Calculations on fcc Ti (001) (6.1 Å thick layer) with PBE yield a workfunction of 3.7 eV. Experiment gives Ti (P63/mmc) a work function of 4.33 eV (approximate). With PBE, we obtain for ScNbSi2 (100) [Pmn21] (7.3 Å thick layer) a workfunction of 3.8 eV. Calculations on NbAs (100) [I41md] (5.2 Å thick layer) with PBEsol yield a workfunction of 4.6 eV. With LDA, we obtain for the (11-20) surface of ZrTaC2 [R-3m] (8.0 Å film) a workfunction of 3.6 eV. With LDA, we obtain for a (001) film of PtAs2 (about 11 Å thick) a workfunction of 4.9 eV. Calculations on a (001)-oriented slab of Pd (slab thickness of about 10 Å) with PBE+SOC yield a workfunction of 5.1 eV. Calculations on B27 TiSi (010) (3.6 Å thick layer) with LDA yield a workfunction of 4.5 eV. Calculations on half-Heusler NiMnSb (110) [F-43m] (4.2 Å thick layer) with PBEsol yield a workfunction of 4.2 eV. With PBEsol, we obtain for the (11-20) surface of AgIn [P3m1] (9.4 Å film) a workfunction of 4.0 eV. With PBEsol, we obtain for a (010)-oriented slab of FeNiB2 (thickness: approx. 7 Å, indexing: ordered cell, substitution: Co for outermost Fe) a workfunction of 5.1 eV. Calculations on VNbN2 (11-20) [P3m1] (4.7 Å thick layer) with PBEsol yield a workfunction of 3.7 eV. Calculations on ZrNb3C2N2 (11-20) [P3m1] (6.1 Å thick layer) with PBEsol yield a workfunction of 3.9 eV.